First-principles data

SnGe₂SeTe₂ [Cm, No. 8], -0.75% uniaxial strain along [010] / GGA-PBEsol / energy relative to the unstrained structure: 0.342 meV per atom / stress along the uniaxial loading direction (positive for tension): -0.506 GPa
Na₄TeO₅ [I4, No. 79], +1% biaxial strain in the (110) plane / PET-OMAD-S (machine-learned potential) / energy relative to the unstrained structure: 0.785 meV per atom / half-trace of the in-plane stress tensor (compression negative): 0.915 GPa